Calculated properties

Compound & Case & Theory & Remark & Hafnium 4f7/2 core-electron binding energy shift (ΔCEBE) from the same level in the substrate [eV] \\
\hline
HfO$_2$($\bar{1}$11) (monoclinic, hydroxylated, 2.3 terminal OH nm⁻² + 2.3 bridging OH nm⁻²) & surface Hf atom (bonded to 7 O; 1.8 Å below the adsorbate-free surface's top heavy atom) beside reacted tBuCOOH (split into C5H9O2 (on Hf) and H (on O)), coverage = 0.76/nm2 & PBEsol ΔSCF on r2SCAN+rVV10 geometries & its lab check passed, but had no case like this; other products may be lower; less sure for a transition metal in a compound & 0.15 \\